Calculated properties

When PbS<sub>3</sub>Ti (space group R3m, rhombohedral) (+2% [11-20] uniaxial strain) is calculated with rev-vdW-DF2, the volume per atom is 22.3 A^3/atom.
When CdHgSeTe (space group P3m1, trigonal) is calculated with DFT-PBE, the volume per atom is 33.3 A^3/atom.
We ran revTPSS on Ti4Nb4Si5Ge3 (space group Pm) and found that its calculated E<sub>gap</sub> is 0.00 eV.
When B-alpha CsI<sub>3</sub>Sn is calculated with DFT-PBE, the calculated E<sub>g</sub>^dir is 0.380 eV.
When Zn2As2O7 (space group C2/m) (-1% uniaxial strain along [010]) is calculated with DFT (r2SCAN), the longest O–neighbour distance in the first coordination sphere is 1.718 angstrom and the ⟨ε<sub>⊥</sub>⟩ is 0.357 %.
When HfZr3O8 (space group Amm2) (+3% biaxial strain in the (001) plane) is calculated with DFT (LDA), the calculated E<sub>g</sub>^dir is 3.459 eV.
We ran DFT (r2SCAN) on Au<sub>3</sub>Li (space group I4/mmm, tetragonal) and found that its E<sub>f</sub> is -0.38 eV/atom.
When Cd2SSe (space group C2/m) (on the lattice of Mn2SSe) is calculated with DFT (LDA) (remark: doubtful), the average DOS within approximately ±0.4 eV of the Fermi level is 0.129 states/eV per atom.